DFT results

## Pt<sub>8</sub>GaCu<sub>7</sub> intermetallic (space group No. 10), well-separated dopants
r2SCAN meta-GGA results
shortest distance between the two Ga atoms: 5.293 Å